| compound | symmetry | case | theory | remark | result | experiment |
|---|---|---|---|---|---|---|
| Nb3MoCN2 | Imm2 | - | PET-MAD-S 1.6 (machine-learned potential) | - | Voigt–Reuss–Hill shear modulus 107.8 GPa; E_Hill 282.2 GPa; ν (Hill average) 0.309; longitudinal acoustic velocity (polycrystalline average) 6.860 km s⁻¹; polycrystalline transverse sound velocity 3.609 km s⁻¹; θ_D^el 526.5 K | - |
| ruthenium diselenide | Pnnm | - | HSE06 | doubtful: two programs disagree under PBEsol | mass density 7.974 g/cm3 | RuSe2 (pyrite, Pa-3): density = 8.25 g/cm³ |
| MgGa2Se4 | Fd-3m | - | TASK | - | electron band mass 0.36 m_0 | - |
| SrMg3SnN4 | Cm | - | HSE06 | - | lowest optical phonon frequency at Γ (imaginary shown as negative) 61.82 1/cm | - |
| manganese thiochromite | P-1 | at the lattice parameters of MnCr2Se4 | r²SCAN | doubtful | net magnetization 0.00 μB per atom | unstrained MnCr2S4 (spinel, Fd-3m): saturation moment per atom = 0.181 μB (4.2 K, at 10 kOe) |
| boron monoselenide | R-3m | (0001) in-plane biaxial strain of +1.6%, no out-of-plane cell relaxation | r2SCAN+D3(BJ) | - | mean nearest-neighbour (NN) spacing 1.896 angstrom; shortest B–neighbor distance in the first coordination shell 1.679 angstrom; longest B–neighbour distance in the first coordination sphere 1.679 angstrom | - |
| ilmenite magnesium metastannate | - | - | GGA-PBEsol | - | volume per atom 11.3 Å^3/atom | - |
| TaWSe3S | Pm | - | r2SCAN+D3(BJ) | without LO-TO splitting | ω_max(Γ) 367 1/cm | - |
| HfFe4Pd | F-43m | - | MACE-MPA-0 (machine-learned potential) | - | bulk modulus 192 GPa | - |
| CaCuBN | P4/nmm | - | PET-OMAD-S (machine-learned potential) | - | second-order elastic constant C44 62.65 GPa; ν (Hill average) 0.294; longitudinal acoustic velocity (polycrystalline average) 6.625 km s⁻¹; polycrystalline transverse sound velocity 3.579 km s⁻¹; θ_D^el 519.7 K | - |
| Ga2AlBN4 | R3m | - | GGA-PBEsol | - | static dielectric constant κ 12.1 | - |
| NaGaAs | C2/m | under 6 GPa | GGA-PBEsol | without LO-TO splitting | ω_max(Γ) 284 1/cm | - |
| Cu2HgPbS2Se2 | Fmm2 | - | GGA-PBEsol | - | bulk modulus 63 GPa | - |
| SrZrBi2O8 | C2/m | - | HSE06 | - | theoretical electronic band gap 1.69 eV | - |
| LiBaN | P42/mmc | - | GGA-PBEsol | - | volume per atom 19.9 Å^3/atom | - |
| MgY2GeO6 | R-3 | - | RS-DDH | - | theoretical electronic band gap 7.40 eV | - |
| InSb3SeTe5 | Pm | - | r2SCAN+D3(BJ) | - | ΔH_f -0.23 eV per atom | - |
| Ag2Ga2TeSe3 | C2 | at the lattice parameters of Ag2Al2TeSe3 | HSE06 | - | theoretical electronic band gap 1.35 eV | - |
| SrMg2AuGa | I4mm | - | r²SCAN | - | a 4.498 angstrom; cell parameter along the c axis 11.81 angstrom; mass density 5.600 g/cm3; mean nearest-neighbour (NN) spacing 2.827 angstrom | - |
| Rb2InBiI6 | R3 | under 1 GPa | HSE06 | - | volume per atom 45.7 Å^3/atom | - |
| Cd2HfO4 | C2/m | - | HSE06+BSE | - | real part of the complex refractive index at 589 nm with excitonic effects 2.227 | - |
| Nb4B2SnTe | P-6m2 | uniaxially strained by +1.2% along [11-20] | MACE-MPA-0 (machine-learned potential) | - | volume per atom 16.5 Å^3/atom | - |
| SrPd2Si2 | I4/mmm | - | TPSS | - | volume per atom 18.4 Å^3/atom | - |
| C5P4 | R3c | at 1.5 GPa | HSE06+D3(BJ) | - | volume per atom 17.8 Å^3/atom | - |